Calculated properties

| Compound | Space group | System | Functional | Remark | Result |
|---|---|---|---|---|---|
| Rb3K3Hg3Te2Se | Imm2 | - | PBEsol+D3(BJ) | doubtful | mean electron mass 0.40 m_e |
| CdGe2MgP4 | I-4 | - | r²SCAN | doubtful: two programs disagree under PBEsol | mean electron mass 0.39 m_e |
| GeNbPd | I4/mmm | - | PBEsol+DMFT | - | largest lasting moment of a d shell in the paramagnet 0.125 μB; largest instantaneous moment of a d shell 1.751 μB; mass enhancement of the quasiparticles 1.111 |
| B2BaO6Pb | R-3 | - | GGA-PBEsol | - | mean electron mass 0.83 m_e |
| cubic ReO3 | Pm-3m | at 3 GPa | HSE | without LO-TO splitting | top optical phonon 741 cm-1 |
| Zn3CdHg2Se4Te2 | Cm | - | SG4 | doubtful: it includes the strain energy of another functional's geometry | energy of mixing from Cd2HgSe2Te and Zn2HgSe2Te in the P3m1 structure 7.646 meV/atom |
| Ga4SrZn | P6/mmm | - | PET-OMAD-S (machine-learned potential) | - | energy of formation -0.26 eV/atom |
| L1₂-ordered AgPt3 | - | under uniaxial strain of -1% in the [110] direction | PET-OMat-S (machine-learned potential) | without LO-TO splitting | top optical phonon 191 cm-1 |